Calculated properties

| compound | space group | functional | ρλ along the worst axis [×10⁻¹⁶ Ω m²] |
|---|---|---|---|
| Cu14AgGa | Amm2, #38 | r²SCAN | 9.61 |
| LaY4Al2 | R-3m, #166 | r²SCAN | 36.6 |